Compound	Symmetry	Case	Method	Remark	Result
Ga$_{2}$Al$_{6}$P$_{6}$BiSb	Cm	at 1.5 GPa	TM	doubtful: the average over energy may be far from the value at the Fermi level itself, and can even change the other way	density of states within about 0.4 eV of the Fermi level 0.104 states/eV per atom
Y$_{6}$As$_{2}$Sb$_{3}$Bi	C2/m	-1.5% biaxial strain in the (001) plane	r²SCAN	-	density of states within about 0.4 eV of the Fermi level 0.119 states/eV per atom; energy relative to the unstrained cell 5.364 meV/atom; mean in-plane stress, positive in tension -2.013 GPa
Hf$_{6}$CO$_{2}$	P$\bar{3}$1m	-	GGA-PBEsol	-	lowest optical phonon at the zone centre (negative if imaginary) 88.64 cm⁻¹
Ni$_{5}$IrTaTi	Pmm2	-	GGA-PBEsol	-	calculated band gap 0.0 eV